{"formula": "reaction Ru(CH2CHCHCH2)(PhEt)* → Ru(CH2CHCCH2)(PhEt)* + H* on Ru(10-15) precovered with 5.9 NH per nm²", "case": "1.69 nm² cell, PhEt: ethylbenzene", "xc": "RPBE//rev-vdW-DF2", "remark": "the layer rearranges into a higher form than its reference, and a lower one may exist; the search may have missed a lower arrangement of the layer; the reactant is unbound in this method, so this means little", "activation barrier relative to the adsorbed reactant [eV]": 1.75}